compound, symmetry, system, method, remark, E_form [eV per atom]
NbMnCoTl, F-43m, -, LDA, not the ground state; doubtful: it includes the strain energy of another functional's geometry, 0.24
GeSiN2O, P1, "P1 chemical order, 64% hetero-pairs", PBEsol+D3(BJ), doubtful: it includes the strain energy of another functional's geometry, -1.27
PrSbTe, P4/nmm, -, MACE-MPA-0 (machine-learned potential), -, -1.20
CdZnTe2, R-3m, -, LDA, -, -0.21